With r2SCAN, we obtain for Ag2InGaSeTe3 in #1 a volume of 30.8 Å³ per atom.
With r2SCAN, we obtain for HfVO4 in #13 a net moment of 0.17 μB per atom.
Calculations on Pb substituting for In in AgZn2InTe4 in I-42m (1 in 4) with r2SCAN+rVV10 (remark: doubtful: it includes the strain energy of another functional's geometry) yield a substitution energy of 1.17 eV.
Calculations on the (11-20) face of CaPdAgZn in #160 (8.8 Å thick film) with r2SCAN+SOC yield a density of states within about 0.2 eV of the Fermi level of 0.422 states/eV per atom.
Calculations on InGa4AsSb4 in #160 with HSE12s yield a density of states within about 0.4 eV of the Fermi level of 0.034 states/eV per atom.
With PBEsol, we obtain for the Ir_{Al}^× defect in Fe2Ir4GaAl in #123 (32-atom host supercell) a mean outward shift of the defect site's first shell of neighbours of 0.083 Å and a largest shift of a host atom of 0.096 Å.
With HSE06, we obtain for TaPd2 in I4/mmm a density of states within about 0.2 eV of the Fermi level of 0.320 states/eV per atom and a mean Fermi velocity of 5.956 10⁵ m/s.
Calculations on Sn2GeSi3N8 in #12 with PBEsol+D3 yield a calculated widest gap near the Fermi level of 0.966 eV and a calculated gap between filled and empty levels of 0.966 eV.
With OFR2, we obtain for Sn3Ge4C in #156 a density of states within about 0.4 eV of the Fermi level of 0.144 states/eV per atom.
Calculations on the Si_{In} defect (site 2 of 2) in In2GaP3 in #146 (substitution level 1/16) with EV93 yield a calculated widest gap near the Fermi level of 1.315 eV and a calculated gap between filled and empty levels of 0.000 eV.
With PBEsol, we obtain for InBSb2 in #156 a density of states within about 0.2 eV of the Fermi level of 0.268 states/eV per atom and a mean Fermi velocity of 4.811 10⁵ m/s.
Calculations on the Mn_{Zn}^× defect in MnAu5Zn2 in #55 (32 atoms per supercell, pure elements as reference) with HSE06 (remark: doubtful: it includes the strain energy of another functional's geometry) yield a defect formation energy of -0.27 eV.